Computed values

According to rVV10, NbMo$_{3}$S$_{2}$Se$_{6}$ in P3m1 has a formation energy of -0.72 eV per atom. According to DFT-PBEsol, CsCl-type VRu (+1% (110) biaxial strain) has a calculated band gap of 0.00 eV. In the lab, unstrained VRu (CsCl type, Pm-3m) shows a band gap of 0 eV (a metal, no gap). At the PBEsol0 level, MgCdO$_{2}$ in R3m (under an applied pressure of 2 GPa) shows a calculated band gap of 2.80 eV. At the DFT-PBEsol level, CdSiBr6 in R-3 shows a lowest optical phonon at the zone centre (negative if imaginary) of 47.54 cm⁻¹.